Computed values

We ran rev-vdW-DF2 on CH₃CHCH/Mo(111) and found that its shortest bond from adsorbate C to surface Mo is 2.15 Å, its shortest bond from adsorbate H to surface Mo is 2.12 Å, its longest C-H bond length within the adsorbate is 1.15 Å and its longest C-C bond length within the adsorbate is 1.52 Å.